{"formula": "Cd2Hg2SSe3", "sg": "P3m1", "xc": "DFT (LDA)", "formation energy [eV per atom]": -0.39}
{"formula": "trigonal YInCu2O4", "sg": "P-3m1", "case": "1/1 superlattice", "xc": "M06-SX", "calculated band gap [eV]": 2.35}
{"formula": "Y2ZrScP2", "sg": "Immm", "xc": "BEEF-vdW", "density of states within about 0.4 eV of the Fermi level [states/eV per atom]": 1.018}
{"formula": "HfZrTiTeSe5", "sg": "P1", "case": "on the lattice of HfZrTiTeS5", "xc": "r²SCAN+D3(BJ)", "mean distance to the nearest neighbour [Å]": 2.594, "mean distance from the Se site to its 3 nearest neighbours [Å]": 2.612}
{"formula": "orthorhombic Tl3VO4", "sg": "Imm2", "case": "uniaxially strained by +1.5% along [100]", "xc": "evGW@r²SCAN", "calculated smallest direct gap [eV]": 4.495}
{"formula": "hexagonal Sc2SbTe", "sg": "P-6m2", "xc": "DFT-PBEsol", "formation energy [eV per atom]": -1.14}
{"formula": "HgSn4Se5", "sg": "I4/m", "xc": "DFT (LDA)", "volume [Å³ per atom]": 24.9}
{"formula": "triclinic Sc2AsPS8", "sg": "P1", "xc": "MACE-MPA-0+D3(BJ) (machine-learned potential)", "shear modulus (Hill average) [GPa]": 14.94, "Young's modulus (Hill average) [GPa]": 38.47, "highest zone-centre vibration of the computed cell [cm⁻¹]": 563.4, "energy of mixing from ScPS4 and ScAsS4 in the P-1 structure [meV/atom]": 4.089, "Poisson's ratio (Hill average)": 0.287}